Computed values

1. Li2ZnSiSe4 [I-4]: r²SCAN number of 3d electrons per zinc atom in filled states 10, barycentre of the filled part of the Zn 3d band referenced to the valence band edge E_v -5.97 eV, number of 3p electrons per silicon atom in filled states 2.2, number of 4p electrons per selenium atom in filled states 4.9, barycentre of the filled part of the Se 4p band referenced to the valence band edge E_v -1.81 eV
2. intermetallic Ca2Ga2Sn [Cmmm]: r²SCAN nearest-neighbour Ga–Ga distance 2.60 angstrom, minimum gallium–tin bond distance d_min 3.04 angstrom, minimum calcium–gallium bond distance d_min 3.15 angstrom